Simulation summary

[r²SCAN+rVV10] single Cu adatom on the Cu_0.75Ni_0.25 surface alloy on Cu(111) (alloyed in the top layer only) (remark: not checked against measurements; the added element's arrangement is assumed): minimum activation energy for surface diffusion by hopping = 0.198 eV